[DFT (LDA)] parallel bilayer of MoSi2N4 sliding from AbBcBbA BcCaCcB to AbBcBbA CaAbAaC stacking, under a normal load of 4 GPa, stacking sequence read from the bottom, uppercase = anion (remark: the same calculation in r2SCAN+rVV10 missed its lab check): domain wall width w_shear (FK model) = 4.89 nm
[optB86b-vdW] pair of identically oriented GaSe monolayers undergoing interlayer slip from AbbA BccB to AbbA CaaC stacking, under a normal load of 8 GPa, stacking sequence read from the bottom, uppercase = anion (remark: the same calculation in r2SCAN+rVV10 missed its lab check; sensitive to the choice of valence shells): domain wall width w_shear (FK model) = 1.75 nm